DFT results

| crystal | space group | system | method | result |
|---|---|---|---|---|
| Cs2YInBr6 | P21/c | - | r2SCAN+rVV10 | ρ 4.05 g/cm3; energy above the lowest-energy combination of other phases 26 meV per atom; cohesive energy (E<sub>coh</sub>) 3.60 eV per atom |
| Hg2Mo2O7 | P-1 | - | r2SCAN | ρ 7.06 g/cm3; energy above the lowest-energy combination of other phases 8 meV per atom; cohesive energy (E<sub>coh</sub>) 4.54 eV per atom |
| TiNb<sub>2</sub>ON<sub>4</sub> | Cmc2<sub>1</sub>, #36 | - | r2SCAN | ρ 5.12 g/cm3; cohesive energy (E<sub>coh</sub>) 6.51 eV per atom |
| Sr<sub>5</sub>La<sub>2</sub>O<sub>4</sub>F<sub>8</sub> | P-1, #2 | NM calculation | r2SCAN+rVV10 | ρ 4.63 g/cm3; cohesive energy (E<sub>coh</sub>) 5.85 eV per atom |